DFT (r2SCAN) run on Sc3RuIr2 (P-3m1) finished: states at the Fermi level = 0.39 per eV per atom
r2SCAN+rVV10 run on Na2PbHgBr6 (R3) finished: energy above hull = 43 meV/atom, cohesive energy = 2.66 eV/atom, density = 5.05 g/cm³, formation energy with spin-orbit coupling = -1.124 eV/atom
DFT (r2SCAN) run on La2Pt4InSn3 (P-4m2) finished: states at Fermi level with spin-orbit coupling = 0.52 per eV per atom
DFT (r2SCAN) run on monoclinic Ag4Mg2Sr3 (No. 12) finished: interband ε2 (0.5 eV) = 101, interband ε2 (0.75 eV) = 46, interband ε2 (1 eV) = 24, interband ε2 (1.25 eV) = 16, interband ε2 (1.5 eV) = 12, interband ε2 (2 eV) = 7.2
DFT (r2SCAN) run on Li8ZrO6 (R-3) finished: electron effective mass = 3.10 electron masses
DFT (r2SCAN) run on orthorhombic Ba3TeO4Cl2 (No. 38) finished: electron mass (along a) = 1.0 m_e, electron mass (along c) = 2.0 m_e, electron mass (along b) = 4.3 m_e
r2SCAN+rVV10 shifted to the HSE06 gap run on monoclinic C8H18N4O6 (No. 14) finished: refractive index at long wavelengths = 1.59, electronic permittivity = 2.54, refractive index at 589 nm = 1.61, birefringence at long wavelengths = 0.161, birefringence at 589 nm = 0.170, Abbe number = 53
DFT (r2SCAN) run on orthorhombic NiTi2Zr (No. 63) finished: plasma frequency = 3.00 eV, rms Fermi velocity = 3.11 ×10⁵ m/s, resistivity times mean free path = 18.3 ×10⁻¹⁶ Ω m², lowest plasma frequency = 2.26 eV, highest plasma frequency = 3.40 eV, resistivity times mean free path along best axis = 15.4 ×10⁻¹⁶ Ω m²